the reaction Ru(CH2CHCH2)2(cod)* → Ru(CH2CHCH2)(CH2CHCH)(cod)* + H* on Ru(0001) precovered with 7.5 O per nm², 1.59 nm² cell, cod: 1,5-cyclooctadiene; RPBE//rev-vdW-DF2; change in apparent activation energy relative to the clean surface, both measured from the gas phase 0.37 eV
α-Al2O3 in R-3c, Ca on Al's site next to Ga on Al's site, charge 0, spin 1/2, about C1 symmetry, nucleus: Ca with 6 O at 2.08 to 2.32 Å, part of the defect, 4.13 Å from the atom with the most spin; HSE06; ⁴³Ca quadrupolar coupling constant C_Q -4.78 MHz; EFG asymmetry parameter η 0.47; Voronoi spin population of the atom 0.012 electrons; atomic s spin population ρ_s (PAW sphere) 0.002 electrons; p-projected spin magnetization within the atom's PAW sphere 0.005 electrons; atomic d spin population ρ_d (PAW sphere) 0.006 electrons
vapor-phase conversion of Pt(CH₃)₂(CO) into Pt(C₂H₅)(CH₃)₂I(CO) via CH₃CH₂I oxidative addition; ωB97M-V//ωB97X-D3(BJ); Eckart transmission coefficient for the highest-energy transition state at 100 °C 1.1; Eckart transmission coefficient for the highest-energy transition state at 200 °C 1; Eckart transmission coefficient for the highest-energy transition state at 300 °C 1; Eckart transmission coefficient for the highest-energy transition state at 400 °C 1
monoclinic ZrO₂ in P2₁/c, calcium dopant on a zirconium site neighboring the oxygen vacancy, most stable geometry for each charge state; HSE06 (remark: not checked against measurements); ΔE_f (q = 0) at a hydrostatic volume change ΔV/V_0 = -1.5% 92 meV; ΔE_f (q = 0) at a hydrostatic volume change ΔV/V_0 = +1.5% -92 meV; E_form(ε_biax = -2%) − E_form(ε_biax = 0), (001) plane, q = 0 135 meV; E_form(ε_biax = +2%) − E_form(ε_biax = 0), (001) plane, q = 0 -195 meV; strain-induced shift in formation energy for charge state q = 0, uniaxial stress along [100], ε = -1% 31 meV; strain-induced shift in formation energy for charge state q = 0, uniaxial stress along [100], ε = +1% -37 meV
layered hexagonal (held flat) AlN with Mg on 12.5% of the cation sites and Hf on 12.5% of the cation sites, with the dopants filling whole columns along c, stress-free, Al36Mg6Hf6N48 cell; PBEsol (remark: not checked against measurements); energy difference from the wurtzite phase, E − E_wurtzite 113.1 meV per formula unit
3C-SiC in F-43m, B on Si's site next to B on Si's site, 3C polytype, charge 0, Cs symmetry, local vibrational mode: the highest of 4, mainly a stretch of C-B; HSE06 at r2SCAN's lattice (remark: may lie within the host's longitudinal optical band); vibrational frequency in the harmonic approximation 1021 cm-1
reaction Mo((CH3)3CN)2(HN(CH3)2)(NH)* → Mo((CH3)3CN)2(NH)* + HN(CH3)2* on Mo/N-terminated β-Mo2N(001); harmonic transition-state theory on RPBE//rev-vdW-DF2; log10 of the rate constant of the forward reaction in s⁻¹ at 200 °C 9.7; log10 of the rate constant of the forward reaction in s⁻¹ at 300 °C 10.3; log10 of the rate constant of the forward reaction in s⁻¹ at 400 °C 10.7
α-cristobalite SiO2(101) with 4.9 single silanols per nm², reaction O-Si(SiCl3)Cl2* + H2O + NH3 → O-Si(SiCl3)Cl(OH)* + NH3·HCl (co-reactant's ligand exchange; following O-H* + Si2Cl6 → O-Si(SiCl3)Cl2* + HCl; the grafted Si is bonded to one O of the surface; SiCl3 = trichlorosilyl), 1.63 nm² cell; transition-state theory on HSE06-D3(BJ)//r2SCAN+rVV10 with a ωB97M-V cluster correction (remark: r2SCAN+rVV10 missed its lab check on barriers; the products lie above the transition state); log10 k for the surface reaction of the adsorbed reactant (k in s⁻¹, 100 °C) 10.0; log10 k for the surface reaction of the adsorbed reactant (k in s⁻¹, 200 °C) 10.5; log10 k for the surface reaction of the adsorbed reactant (k in s⁻¹, 300 °C) 10.8; log10 k for the surface reaction of the adsorbed reactant (k in s⁻¹, 400 °C) 11.0
the reaction SiH3CH3* → SiH2CH3* + H* on Si-terminated NbSi2(10-12) precovered with 7.8 CH3 per nm², 1.53 nm² cell; harmonic transition-state theory on r2SCAN+rVV10//rev-vdW-DF2 (remark: the same calculation in rev-vdW-DF2 missed its lab check on clean surfaces' barriers; the surface itself rearranges; the layer rearranges into a higher form than its reference, and a lower one may exist; an adsorbed state may be short-lived; the barrier may be far too high, as the path may not begin at the reactant's lowest pose; may include a further rebuilding of the surface); log10 of the reverse rate coefficient in s⁻¹ per surface site at 300 °C, for unit coverages of the reacting species 9.1
anatase TiO₂ in I4₁/amd, nitrogen dopant on an oxygen site neighboring a nitrogen dopant on an oxygen site, charge -1, spin 1/2, about C1 symmetry, nucleus: N with 3 Ti at 1.96 to 2.05 Å, part of the defect and with the most spin; HSE06 (remark: this charge is never the stable one); smallest-magnitude principal value of the ¹⁴N hyperfine tensor -13.7 MHz; intermediate-magnitude principal value of the ¹⁴N hyperfine tensor -14.2 MHz; largest-magnitude principal value of the ¹⁴N hyperfine tensor 87.6 MHz; core-polarization contribution to the ¹⁴N isotropic hyperfine coupling constant -35.9 MHz
Si(100)-(2×1):H,NH₂ with one of each on every dimer and all NH₂ along the same edge of the row, F atom (bonded to Si of the surface; one of 2 alike) of reacted SF6 (split into F4S (with no bond to the surface) and 2 × F (on Si)), surface coverage 0.85 nm⁻²; PBEsol ΔSCF on r2SCAN+rVV10 geometries (remark: not checked against measurements; other products may be lower); chemical shift ΔE_b of the fluorine 1s binding energy relative to fluorine bonded to sulfur in SF₆ vapour -4.98 eV
AlAs in F-43m, lattice As atom given an initial recoil energy, PKA coordinated by 4 Al, 144-atom supercell, 0 K, recoil direction [0.32 -0.48 1], 26° from the direction to a bonded neighbor, impact parameter 1.1 Å with the Al atom 2.2 Å ahead, single trajectory, PKA energy 18.8 eV; r2SCAN molecular dynamics; recoil atom displacement after 6.19 fs 0.43 Å; recoil atom displacement after 7.87 fs 0.54 Å; recoil atom displacement after 13.22 fs 0.87 Å; recoil atom displacement after 19.52 fs 1.19 Å; recoil atom displacement after 26.78 fs 1.50 Å; recoil atom displacement after 41 fs 2.01 Å